Calculated properties

When a surface C atom (bonded to 3 H, and to B of the adsorbate; 1.1 Å below the adsorbate-free surface's top heavy atom) beside reacted BCl3 (split into CH3BCl2 (with CH3 from the slab, with no bond to the surface) and Cl (on Si)) on trimethylsilylated α-cristobalite SiO2(101) (2.4 OSiMe3/nm², 2.4 OH/nm²) (adsorbed at an areal density of 0.61/nm²) is calculated with r²SCAN+rVV10 (remark: one of several forms of this termination; other products may be lower), the shortest C–H bond length is 1.09 Å, the longest C–H bond length is 1.10 Å and the distance from surface C to the bonded B atom of the adsorbate is 1.55 Å.